Calculated properties

RPBE on r2SCAN geometries gives Li on Sc's site in ScAl (Pm-3m) (rich limits set by the pure elements or spontaneous vacancies, ignoring other compounds) (remark: not checked against measurements) a solution energy (Sc-rich, Li from bulk Li) of 0.44 eV and a solution energy (Al-rich, Li from bulk Li) of -0.43 eV.
optB86b-vdW on r2SCAN geometries predicts that an interstitial Ti atom in Nb₄N₃ (I4/mmm) (remark: not checked against measurements) has a solution energy (against bulk Ti) of 5.32 eV.
PBEsol on rescaled r2SCAN geometries predicts that B trapped at a vacancy of N in Ti₂N (P4₂/mnm) (B coordinated by 6 Ti, vacancy formation energy included, B from B₂H₆ releasing H₂, removed N referenced to elemental N) (remark: not checked against measurements) has a solution energy (without zero-point energy) of 3.46 eV and a solution energy (with zero-point energy from r2SCAN) of 3.14 eV.
PBEsol on rescaled r2SCAN geometries predicts that an interstitial I atom in NiAl (Pm3̄m) (preferred site, I from HI with H₂ evolution) (remark: not checked against measurements; the lowest interstitial has a host atom off its site, which may take a high barrier to reach; the small cell strains the interstitial, raising its energy) has a solution energy (without zero-point energy) of 8.93 eV and a solution energy (with zero-point energy from r2SCAN) of 8.94 eV.
PBEsol on r2SCAN geometries gives Si substituting for Al in NbAl₃ (I4/mmm) (lowest-energy inequivalent site) (remark: not checked against measurements) a solution energy (against bulk Si and bulk Al) of 0.04 eV.
optB86b-vdW on r2SCAN geometries gives Sn on O's site in IrO2 (P42/mnm) (rich limits set by the pure elements or spontaneous vacancies, ignoring other compounds) (remark: not checked against measurements) a solution energy (Ir-rich, Sn from bulk Sn) of 5.11 eV and a solution energy (O-rich, Sn from bulk Sn) of 6.53 eV.
optB86b-vdW on r2SCAN geometries gives Hf substituting for Ni in NiSi₂ (Fm3̄m) (remark: not checked against measurements) a solution energy (against bulk Hf and bulk Ni) of 3.02 eV.
RPBE on r2SCAN geometries predicts that Ti substituting for Ni in Ni₃Si (Pm3̄m) (Δμi ≤ 0 and vacancy E_f ≥ 0 as the only bounds on the rich limits, no limits from other compounds) (remark: not checked against measurements) has a solution energy (Ni-rich, Ti from bulk Ti) of -0.12 eV and a solution energy (Si-rich, Ti from bulk Ti) of -0.69 eV.
PBEsol on r2SCAN geometries gives an interstitial Ru atom in TiSi (Pnma) (remark: not checked against measurements) a solution energy (against bulk Ru) of 3.49 eV.
r2SCAN gives an interstitial vanadium atom in WSi₂ (I4/mmm) (remark: not checked against measurements; may not be converged with the cell's size) a solution energy (against bulk V) of 6.50 eV.
optB86b-vdW on r2SCAN geometries predicts that La substituting for Ru in RuAl (Pm3̄m) (remark: not checked against measurements) has a solution energy (against bulk La and bulk Ru) of 2.76 eV.
HSE06 on r2SCAN geometries gives an added Mo atom in a-ZrO₂ (+1 charge state, Fermi level at the middle of the gap, averaged over supercells using the most stable site in each) (remark: not checked against measurements; a learned potential made the glass; charge or spin leaves the guest in some cells) a solution energy (against a free Mo atom) of -3.55 eV.
optB86b-vdW on r2SCAN geometries predicts that Be on N's site in TiN (Fm-3m) (rich limits set by the pure elements or spontaneous vacancies, ignoring other compounds) (remark: not checked against measurements) has a solution energy (Ti-rich, Be from bulk Be) of 2.16 eV and a solution energy (N-rich, Be from bulk Be) of 4.67 eV.
r2SCAN gives Nb substituting for Si in Ti₅Si₃ (P6₃/mcm) (Δμi ≤ 0 and vacancy E_f ≥ 0 as the only bounds on the rich limits, no limits from other compounds) (remark: not checked against measurements) a solution energy (Ti-rich, Nb from bulk Nb) of 1.47 eV and a solution energy (Si-rich, Nb from bulk Nb) of 3.64 eV.
HSE06 on r2SCAN geometries gives an extra Mo atom in amorphous GeSe (charge 0, mean over cells' lowest sites) (remark: not checked against measurements; a learned potential made the glass) a solution energy (against a free Mo atom) of -4.93 eV.
r2SCAN+rVV10 on r2SCAN geometries predicts that an added Mg atom in a-ZrSiO₄ (+2 charge state, Fermi level at the middle of the gap, averaged over supercells using the most stable site in each) (remark: not checked against measurements; a learned potential made the glass) has a solution energy (against bulk Mg) of -3.83 eV and a solution energy (against a free Mg atom) of -5.65 eV.
r2SCAN predicts that I trapped at a vacancy of Ti in TiAlN₂ (I4₁/amd) (I next to 6 N and 3 Ti, one Al atom moved from its own site to a site of Ti, including the vacancy's formation, I taken from HI with release of H2, removed Ti referred to the pure element) (remark: not checked against measurements) has a solution energy (without zero-point energy) of 12.74 eV and a solution energy (with zero-point energy) of 12.77 eV.
PBEsol on r2SCAN geometries predicts that interstitial Cr in NiSi (Pnma) (remark: not checked against measurements; it pushes an atom of Ni off its site) has a solution energy (against bulk Cr) of 1.91 eV.
r2SCAN gives Fe substituting for B in NbB₂ (P6/mmm) (remark: not checked against measurements; the ideal crystal is unstable in this method) a solution energy (against bulk Fe and bulk B) of 1.23 eV.
DD-PBE0 on r2SCAN geometries predicts that an added Ga atom in a-Ta₂O₅ (+3 charge state, Fermi level at the middle of the gap, averaged over supercells using the most stable site in each) (remark: not checked against measurements; a learned potential made the glass) has a solution energy (against a free Ga atom) of -5.58 eV.
RPBE on r2SCAN geometries predicts that Sc on Al's site in TiAl3 (I4/mmm) (the lowest of the inequivalent sites, rich limits set by the pure elements or spontaneous vacancies, ignoring other compounds) (remark: not checked against measurements) has a solution energy (Ti-rich, Sc from bulk Sc) of 0.00 eV and a solution energy (Al-rich, Sc from bulk Sc) of 0.52 eV.
r2SCAN on r2SCAN+rVV10 geometries gives one Ne atom in glassy GeSe₂ (most stable site in a single supercell, center 3.64 Å from the nearest unperturbed host atom, shortest guest–host distance d(Ne–Se) = 3.65 Å) (remark: not checked against measurements; a learned potential made the glass) a solution energy (from the free gas, negative if bound) of -0.05 eV.
optB86b-vdW on r2SCAN geometries predicts that Sn substituting for Hf in HfN (Fm3̄m) (remark: not checked against measurements) has a solution energy (against bulk Sn and bulk Hf) of 6.45 eV.
RPBE on r2SCAN geometries gives In substituting for Si in NbSi₂ (P6₂22) (remark: not checked against measurements) a solution energy (against bulk In and bulk Si) of 1.93 eV.